First-principles data

compound, symmetry, system, functional, formation energy [eV per atom], experiment
CaHfSb, P4/nmm, -, r2SCAN, -0.80, -
Au2Be, Pnnm, -, r2SCAN, -0.03, -
LaCuSnTe, #129, -, PBEsol, -0.68, -
CaGe₃Se₄, #8, -, B3LYP, -0.73, -
CsNaIn2Te4, P4/mcc, -, r2SCAN+rVV10, -0.82, -
Rb₂(OH)I, #99, -, r2SCAN+rVV10, -1.51, -
gallium antimonate (GaSbO₄), #65, -, HSE06, -1.64, -
Li₃Mg₂Si₅, #123, -, r2SCAN, 0.00, -
Co₄Sn₆Te₃S₃, #146, -, r2SCAN, -0.26, -
MnFeNi₆, #123, -, r2SCAN, -0.18, -
AcAuO₂, #166, -, r2SCANh, -2.35, -
Tl2CaTe2, R-3m, -, rev-vdW-DF2, -0.81, -
ordered Sn₀.₅Ge₀.₅O₂, #65, no spin, r2SCAN+U, -1.89, -
WC-type HfS, P-6m2, -, r2SCAN, -1.71, -
AgCuRh2O4, R-3m, -, r2SCAN+U, -0.84, -
Ag3SbS4, Pmn21, -, r2SCAN, -0.18, -
indium(II) sulfide (InS), #160, -, r2SCAN+rVV10, -0.69, InS (Pnnm): formation enthalpy -32 kcal/mol (298 K)
MgGa₂Al₄SiN₈, #6, -, r2SCAN+rVV10, -1.32, -
ordered Cd₀.₇₅Zn₀.₂₅Se, #215, -, r2SCAN+rVV10, -0.74, -
Ta₃AlC₂, #160, -, r2SCAN, -0.64, -
Sr3Cu26O16, R32, -, r2SCAN+U, -0.88, -
SnMo₄Tc₂Se₈, #2, -, r2SCAN+rVV10, -0.62, -
Ta₂Nb₂C₃S₂, #164, -, r2SCAN+D4, -0.90, -
K₃Nb₃O₆(BO₃)₂, #157, -, r2SCAN, -2.75, -